Computed values

r2SCAN predicts that Ba3Ti2Os2O12 (#224) has a density of 7.25 g/cm³, a cohesive energy of 6.00 eV/atom and a states at Fermi level of 0.094 per eV per atom.
r2SCAN predicts that KCr5Se8 (C2/m) has a density of 5.06 g/cm³, an energy above competing phases of -14 meV/atom and a cohesive energy of 3.70 eV/atom.
PBE gives Sr2BiScO6 (P21/c) a density of 6.14 g/cm³, an energy above competing phases of -48 meV/atom and a cohesive energy of 5.28 eV/atom.
r2SCAN+rVV10 predicts that pre-perovskite PbTiO3 (#87) has a density of 6.98 g/cm³, an energy above competing phases of 21 meV/atom and a cohesive energy of 5.89 eV/atom. As measured, PbTiO3 (P4mm) has a density of 7.96 g/cm³.
r2SCAN predicts that LaSb2 (#12) has a density of 6.95 g/cm³, an energy above competing phases of 11 meV/atom, a cohesive energy of 4.03 eV/atom and a states at Fermi level of 0.40 per eV per atom.
r2SCAN gives KIr2In9 (#191) a density of 8.14 g/cm³, an energy above competing phases of -50 meV/atom, a cohesive energy of 3.37 eV/atom and a states at Fermi level of 0.14 per eV per atom.
r2SCAN gives ErPt2Au (#123) a density of 17.97 g/cm³, an energy above competing phases of 9 meV/atom and a states at Fermi level of 0.19 per eV per atom.
r2SCAN gives CsNiBr3 (#194) a density of 4.60 g/cm³, an energy above competing phases of -43 meV/atom and a cohesive energy of 3.15 eV/atom.
r2SCAN+rVV10 predicts that Na3ScI6 (#163) has a density of 3.96 g/cm³, an energy above competing phases of 27 meV/atom and a cohesive energy of 3.06 eV/atom.
r2SCAN predicts that KPdRhF6 (Pmmm) has a density of 4.27 g/cm³, an energy above competing phases of 70 meV/atom and a cohesive energy of 3.66 eV/atom.
r2SCAN predicts that BaLaMnFeO6 (#82) has a density of 6.70 g/cm³, an energy above competing phases of 36 meV/atom and a cohesive energy of 5.76 eV/atom.
r2SCAN+rVV10 gives BaZnCl4 (#88) a density of 3.48 g/cm³, an energy above competing phases of -2 meV/atom and a cohesive energy of 3.75 eV/atom.